At the MACE-MPA-0 (machine-learned potential) level, AlHfNi<sub>6</sub> [P-6m2, no. 187] shows a formation energy of -0.43 eV per atom.
At the PET-OMAD-S (machine-learned potential) level, N<sub>4</sub>WZn<sub>3</sub> [I-42m, no. 121] shows a C<sub>44</sub> of 78.31 GPa, a Poisson's ratio ν<sub>H</sub> in the Hill approximation of 0.326, a longitudinal sound velocity v<sub>l</sub> (polycrystalline) of 5.630 km/s, a speed of sound (shear waves, polycrystal) of 2.863 km/s and a Debye temperature from elastic constants of 416.8 K.